atomic Ru adsorbed on Ru(10-15) by rev-vdW-DF2 => shortest bond from adsorbate Ru to surface Ru 2.48 Å